Task: estimate the r²SCAN+rVV10 with HSE06 band edges result for a tetragonal MoO₂ (100) contact on orthorhombic SiB₃ (010) (remark: this method failed a lab check: a barrier's change between two metals on one substrate).
Answer: Schottky barrier height for electrons 1.04 eV and Schottky barrier height for holes 1.15 eV